Computed values

Ga5Se7 (R-3) / r2SCAN+rVV10 / density ρ 5.06 g/cm3 / energy above the convex hull of competing phases 153 meV atom⁻¹ / cohesion energy 3.38 eV/atom / Fermi-level density of states 0.25 per eV per atom
YPd4AuHg (Cmmm) / r²SCAN / density ρ 12.39 g/cm3 / energy above the convex hull of competing phases 60 meV atom⁻¹ / cohesion energy 4.04 eV/atom / Fermi-level density of states 0.29 per eV per atom
titanium dioxide (P21/c) / r²SCAN / density ρ 4.30 g/cm3 / energy above the convex hull of competing phases 13 meV atom⁻¹ / cohesion energy 6.77 eV/atom [experiment: TiO2 (phase not stated): density = 4170 kg/m³ (rhombic form), cohesive energy = 6.59 eV per atom (atomization enthalpy at 298 K, from measured heats, thermochemical cycle)]
GaAl3Sb4 (P-43m) / r2SCAN+rVV10 / density ρ 4.56 g/cm3 / energy above the convex hull of competing phases 3 meV atom⁻¹ / cohesion energy 3.40 eV/atom
PdY5Ge2 (Cmcm) / r²SCAN / density ρ 5.72 g/cm3 / energy above the convex hull of competing phases 27 meV atom⁻¹ / cohesion energy 4.88 eV/atom / Fermi-level density of states 0.35 per eV per atom
rock-salt gadolinium monotelluride / r²SCAN / density ρ 7.84 g/cm3 / cohesion energy 4.71 eV/atom / Fermi-level density of states 0.649 per eV per atom
TlGa3B4O12 (P21/c) / r2SCAN+rVV10 / density ρ 5.85 g/cm3 / energy above the convex hull of competing phases 32 meV atom⁻¹ / cohesion energy 5.76 eV/atom
Ca6ZrO8 (Fmmm) / r²SCAN / density ρ 3.60 g/cm3 / energy above the convex hull of competing phases 43 meV atom⁻¹ / cohesion energy 6.03 eV/atom
HfZrRu4Si2 (P4/mmm) / r²SCAN / density ρ 10.37 g/cm3 / energy above the convex hull of competing phases 2 meV atom⁻¹ / cohesion energy 6.64 eV/atom
AlGa6Zn2Ni9 (P1) / r²SCAN / density ρ 8.62 g/cm3 / energy above the convex hull of competing phases 21 meV atom⁻¹ / cohesion energy 4.01 eV/atom / Fermi-level density of states 0.44 per eV per atom
TaY3N4 (C2/c) / r²SCAN / density ρ 7.91 g/cm3 / cohesion energy 6.68 eV/atom / Fermi-level density of states 0.232 per eV per atom
NbCrN (P4/nmm) / PBEsol / density ρ 8.07 g/cm3 / energy above the convex hull of competing phases -8 meV atom⁻¹ / Fermi-level density of states 0.38 per eV per atom
Ga2Os3Hf2 (I4/mmm) / r²SCAN / density ρ 16.02 g/cm3 / energy above the convex hull of competing phases -3 meV atom⁻¹ / cohesion energy 6.67 eV/atom / Fermi-level density of states 0.01 per eV per atom
Mo2SiSe2S4 (Cmm2) / r2SCAN+rVV10 / density ρ 4.02 g/cm3 / energy above the convex hull of competing phases 44 meV atom⁻¹ / cohesion energy 4.63 eV/atom
Cs2La6Au3Te12 (Cmcm) / r²SCAN / density ρ 6.04 g/cm3 / energy above the convex hull of competing phases 59 meV atom⁻¹ / cohesion energy 4.12 eV/atom / Fermi-level density of states 0.41 per eV per atom
Nb3SrO6 (P6322) / r²SCAN / density ρ 5.44 g/cm3 / energy above the convex hull of competing phases 16 meV atom⁻¹ / cohesion energy 6.68 eV/atom / Fermi-level density of states 0.21 per eV per atom
HfPt11B3 (P-6m2) / r²SCAN / density ρ 18.49 g/cm3 / energy above the convex hull of competing phases 103 meV atom⁻¹ / cohesion energy 6.22 eV/atom / Fermi-level density of states 0.46 per eV per atom
Ni6GaTe2 (Cmmm) / r²SCAN / density ρ 8.72 g/cm3 / energy above the convex hull of competing phases 132 meV atom⁻¹ / cohesion energy 4.04 eV/atom / Fermi-level density of states 0.64 per eV per atom
SnInAgSe2S2 (Imma) / r2SCAN+rVV10 / density ρ 5.59 g/cm3 / energy above the convex hull of competing phases -5 meV atom⁻¹ / cohesion energy 3.51 eV/atom
CsAsS6 (Pmn21) / r2SCAN+rVV10 / density ρ 2.90 g/cm3 / cohesion energy 3.17 eV/atom
CsGa4O(OH)3F8 (Pm) / r²SCAN / density ρ 4.60 g/cm3 / energy above the convex hull of competing phases 21 meV atom⁻¹ / cohesion energy 4.22 eV/atom
CuZrGe (Pnma) / r²SCAN / density ρ 7.81 g/cm3 / energy above the convex hull of competing phases 5 meV atom⁻¹ / cohesion energy 5.13 eV/atom / Fermi-level density of states 0.40 per eV per atom
Sr2HoOsO6 (I4/m) / r²SCAN / density ρ 7.58 g/cm3 / energy above the convex hull of competing phases 8 meV atom⁻¹
Tc24Ti22Sc4Ba (P4/mmm) / r²SCAN / density ρ 7.30 g/cm3 / energy above the convex hull of competing phases 28 meV atom⁻¹ / cohesion energy 5.78 eV/atom / Fermi-level density of states 0.81 per eV per atom
Co2NaO4 (P21/m) / r2SCAN+U+rVV10 / density ρ 4.58 g/cm3 / energy above the convex hull of competing phases 1 meV atom⁻¹
Cu4GeSe4 (R3m) / r²SCAN / density ρ 5.92 g/cm3 / energy above the convex hull of competing phases 88 meV atom⁻¹ / cohesion energy 3.47 eV/atom / Fermi-level density of states 0.20 per eV per atom
orthorhombic tin tungstate / LDA / density ρ 7.72 g/cm3 / energy above the convex hull of competing phases -3 meV atom⁻¹
Be2Ni3 (P4/mmm) / PBEsol / density ρ 7.20 g/cm3 / Fermi-level density of states 0.44 per eV per atom
NbTa2Sn3Se3S3 (P63) / r2SCAN+rVV10 / density ρ 7.11 g/cm3 / energy above the convex hull of competing phases 124 meV atom⁻¹ / cohesion energy 5.01 eV/atom / Fermi-level density of states 0.29 per eV per atom
MnGeO7S (P-3) / r2SCAN+rVV10 / density ρ 4.30 g/cm3 / energy above the convex hull of competing phases 81 meV atom⁻¹ / cohesion energy 4.69 eV/atom
TiSn2O4 (P42/mbc) / r²SCAN / density ρ 5.38 g/cm3 / energy above the convex hull of competing phases 23 meV atom⁻¹ / cohesion energy 5.43 eV/atom
Cu3Nb7O19 (P63/m) / r2SCAN+U / density ρ 5.58 g/cm3 / energy above the convex hull of competing phases 25 meV atom⁻¹